First-principles data

Compound; System; Theory; Remark; Result
TiN(100) (clean surface); "MoCl5 adsorbed on a full inhibitor layer of ethanol (bound by EtOH → C2H5O* + ½ H2; 6.7 per nm²), less one molecule per cell,, surface cell area 1.78 nm², p = 10 Pa"; transition-state theory on optB88-vdW//r2SCAN+rVV10; "not checked against measurements; with estimated vibrations"; log10 θeq of the intact molecule at 400 °C, neglecting reactions 0.0
Ru(0001)-(1×1)-H with H in fcc sites; bis(ethylcyclopentadienyl)ruthenium adsorbed, surface cell area 1.01 nm², p = 10 Pa; transition-state theory on r2SCAN+rVV10; "not checked against measurements; another reaction may be faster"; log10 θeq of the intact molecule at 250 °C, neglecting reactions -4.5
Co(0001)-(1×1)-H with H in fcc sites; aniline adsorbed, surface cell area 0.84 nm², p = 10 Pa; transition-state theory on optB88-vdW//r2SCAN+rVV10; not checked against measurements; log10 θeq of the intact molecule at 250 °C, neglecting reactions -5.8
amorphous SiO2 with 4.1 OH per 100 Å² of surface; acetylacetone (enol) adsorbed, surface cell area 1.45 nm², p = 10 Pa; transition-state theory on HSE06-D3(BJ)//r2SCAN+rVV10; "not checked against measurements; one patch of a glass that a learned potential made; the slab has a lower form"; log10 θeq of the intact molecule at 250 °C, neglecting reactions -3.3
β-Si3N4(0001) with 6.0 OH and 6.0 NH per nm²; "H2O adsorbed on a full inhibitor layer of (dimethylamino)trimethylsilane (bound by SiMe3(NMe2) + H* → SiC3H9* + C2H7N; 2.0 per nm²), 1.50 nm² cell, gas at 10 Pa"; transition-state theory on HSE06-D3(BJ)//r2SCAN+rVV10; "r2SCAN+rVV10 missed its lab check on layers' densities and losses; the slab has a lower form"; log10 θeq of the intact molecule at 250 °C, neglecting reactions -9.0
amorphous HfO2 with 6.7 OH per 100 Å² of surface; "(cyclopentadienyl)tris(dimethylamido)hafnium adsorbed on a full inhibitor layer of butanethiol (bound by BuSH + OH* → C4H9S* + H2O; 3.3 per nm²), surface cell area 1.19 nm², p = 10 Pa"; transition-state theory on r2SCAN+rVV10; "not checked against measurements; one patch of a glass that a learned potential made; with estimated vibrations"; log10 θeq of the intact molecule at 250 °C, neglecting reactions -8.0
amorphous Ta2O5 with 4.7 OH per 100 Å² of surface; "MoCl5 adsorbed on a full inhibitor layer of (dimethylamino)trimethylsilane (bound by SiMe3(NMe2) + H* → SiC3H9* + C2H7N; 3.9 per nm²), less one molecule per cell,, surface cell area 1.27 nm², p = 10 Pa"; transition-state theory on HSE06-D3(BJ)//r2SCAN+rVV10; "not checked against measurements; one patch of a glass that a learned potential made; the slab has a lower form; with estimated vibrations"; log10 θeq of the intact molecule at 400 °C, neglecting reactions -8.5
clean molybdenum (110) surface; "tetrakis(dimethylamido)molybdenum adsorbed on a full inhibitor layer of acetic acid (bound by AcOH → C2H3O* + O* + ½ H2; 3.9 per nm²), less one molecule per cell,, surface cell area 1.54 nm², p = 10 Pa"; transition-state theory on optB88-vdW//r2SCAN+rVV10; "not checked against measurements; each molecule is taken to wait as the bound ion; its electronic state is in doubt; the adsorbed precursor is ionized, so this holds only at about one per cell; with estimated vibrations"; log10 θeq of the intact molecule at 250 °C, neglecting reactions 0.0